Computed values

## surface-hydroxylated m-HfO2(-111) (2.3 OH_t and 2.3 OH_br per nm²), intact adsorbed tBuOH, adsorbed at a surface density of 0.76 × 10¹⁴ per cm²
r2SCAN on r2SCAN+rVV10 geometries results
shift of the vacuum level by the adsorbate (relative to the adsorbate-free surface): -0.55 eV